Computed values

reaction Cu(acac)2* → Cu(acac)* + acac* on Al-terminated θ-CuAl2(001) precovered with 5.5 CH3 per nm², 1.83 nm² cell, acac: acetylacetonate
functional: rev-vdW-DF2
remark: the saddle has no imaginary mode on a rigid slab; the surface itself rearranges; the layer rearranges into a higher form than its reference, and a lower one may exist
Cu-O bond length in the transition state (breaking bond): 3.65 Å
E$_{ZPE}$(TS) − E$_{ZPE}$(IS): -0.01 eV